crystal, space group, system, theory, remark, result
polar o-HfO2 co-doped on the cation sublattice with La (12.5%) and Ta (12.5%), -, "zero stress, single Hf24La4Ta4O64 SQS, homogeneous polarization switching via the tetragonal phase", DFT (PBEsol), "not checked against measurements; the polar phase is strongly distorted; the tetragonal structure is no minimum here, so the path may pass by others", "switching barrier 32.6 meV per formula unit; energy of the reversed state relative to the start, with the dopants left in place -9.4 meV per formula unit; spontaneous polarization (half the charge switched along c) 41.0 μC/cm²"
"hydroxylated m-HfO2(-111) surface (OH coverage: 2.3 nm⁻² terminal, 2.3 nm⁻² bridging)", -, "band of the O-C stretch of CH3 bonded to O (the lower in wavenumber of 2 such; 2 modes per cell) at the reacting site after the step O-H* + Hf(OMe)4 → O-Hf(OMe)3* + MeOH, in-plane cell area of 1.3 nm²", DFT (PBEsol), such values missed their lab check in r2SCAN+rVV10; the product may have lower forms, harmonic wavenumber (intensity-weighted mean) 1054 cm-1
"amorphous SiO2 with 4.1 OH per nm², carrying the product of O-H* + RuCp2 → O-Ru(C5H5)* + CpH", -, "reaction Ru(C5H5)* + H2 → RuH* + CpH, A = 1.45 nm² per cell", r²SCAN+rVV10, a structure isn't fully relaxed; one patch of a glass that a learned potential made; the precursor's own reaction is doubtful; the slab has a lower form, Bader charge of the reacting Ru atom at the transition state 0.91 e
gaseous SnF, -, -, PBE0-D3(BJ), spin-orbit coupling is treated only roughly, Sn-F distance (centre to ligand) 1.949 Å; intrinsic atomic orbital charge on the central Sn 0.61 e; Bader charge on the central Sn 0.75 e
"Si(100)-(2×1), with one Cl on each dimer atom", -, "reaction MoO2Cl2 → MoO2Cl2(Cl)* (in which the surface's Si-Cl bond parts, with what it took from the surface in brackets), 1.18 nm² cell", rev-vdW-DF2//r²SCAN+rVV10, not checked against measurements, reaction energy (from the separated reactants to the adsorbed products) -0.38 eV
CH3CH2CH/Ir(211), -, -, optB88-vdW//rev-vdW-DF2, the same calculation in rev-vdW-DF2 missed its lab check, formation energy (against CH4(g) and H2(g)) 1.05 eV
solid MgCl2, R-3m, "etch reaction MgCl2(s) + H(Me2amd)(g) → MgCl(Me2amd)(g) + HCl(g) (Me2amd = N,N'-dimethylacetamidinate)", r²SCAN+rVV10, -, overall reaction energy per atom removed 2.80 eV
zinc-blende GaAs, "F-43m, cubic", tungsten on the gallium site, DFT (r2SCAN), this charge state isn't settled, "distance from the W atom to its nearest neighbour, As (charge 0) 2.44 Å; displacement of the W atom from the lattice site (charge 0) 0.02 Å"